compound, symmetry, functional, result
V₄HfS₈, "P6₃/mmc, No. 194", DFT-r2SCAN, electric field gradient Vzz at Hf -23.0 ×10²¹ V/m²; ηQ(Hf) 0.02; Hf quadrupolar coupling magnitude 1876 MHz; max. NQR freq. (Hf) 402 MHz
Ru₂Sr₂BP₂, "C2/m, No. 12", DFT-r2SCAN, electric field gradient Vzz at Sr 3.27 ×10²¹ V/m²; ηQ(Sr) 0.14; Sr quadrupolar coupling magnitude 24.2 MHz; max. NQR freq. (Sr) 4.02 MHz; electric field gradient Vzz at Ru 4.17 ×10²¹ V/m²; ηQ(Ru) 0.09
Sn₃MgBr₂Cl₆, "C2/m, No. 12", r2SCAN+rVV10, electric field gradient Vzz at Mg -0.62 ×10²¹ V/m²; ηQ(Mg) 0.38; Mg quadrupolar coupling magnitude 2.97 MHz; max. NQR freq. (Mg) 0.867 MHz; electric field gradient Vzz at Br 17.4 ×10²¹ V/m²; ηQ(Br) 0.73
Ca₃Sr₂Si₄, "P2₁/c, No. 14", DFT-r2SCAN, electric field gradient Vzz at Sr 6.18 ×10²¹ V/m²; ηQ(Sr) 0.36; Sr quadrupolar coupling magnitude 45.6 MHz; max. NQR freq. (Sr) 7.52 MHz
AgSc₈, "I4/mmm, No. 139", DFT-r2SCAN, electric field gradient Vzz at Ag 7.48 ×10²¹ V/m²; ηQ(Ag) 0.00
IrNi₂Co₂, "C2/m, No. 12", DFT-r2SCAN, electric field gradient Vzz at Co -1.96 ×10²¹ V/m²; ηQ(Co) 0.72; Co quadrupolar coupling magnitude 19.9 MHz; max. NQR freq. (Co) 4.03 MHz; electric field gradient Vzz at Ni 1.15 ×10²¹ V/m²; ηQ(Ni) 0.42
CoGeOSe, "Pca2₁, No. 29", DFT-r2SCAN, electric field gradient Vzz at Co -4.50 ×10²¹ V/m²; ηQ(Co) 0.79; Co quadrupolar coupling magnitude 45.7 MHz; max. NQR freq. (Co) 9.13 MHz; electric field gradient Vzz at Ge -11.6 ×10²¹ V/m²; ηQ(Ge) 0.69
InF, "Pbcm, No. 57", r2SCAN+rVV10, electric field gradient Vzz at In -10.4 ×10²¹ V/m²; ηQ(In) 0.12; In quadrupolar coupling magnitude 195 MHz; max. NQR freq. (In) 32.4 MHz; electric field gradient Vzz at F 3.57 ×10²¹ V/m²; ηQ(F) 0.22